{"compound": "Hf3Co7B2", "space_group": "R-3m", "method": "DFT (PBE)", "elastic shear modulus [GPa]": 110.8, "Young modulus [GPa]": 284}